Calculated properties

When the band of the rock of CH3 bonded to C (the 4th highest in wavenumber of 5 such; one mode per cell) at the reacting site after the step O-SiMe3* + [AlMe2(OiPr)]2 → O-Al2Me3(OiPr)2* + SiMe4 (earlier: SiMe3(NMe2) binds at O-H and loses NMe2 as HNMe2) on α-cristobalite SiO2(101) with 4.9 single silanols per nm² (1.6 nm² cell) is calculated with rev-vdW-DF2 (remark: not checked against measurements; the product may have lower forms), the infrared intensity per cell for polarization perpendicular to the surface is 0.6 km/mol.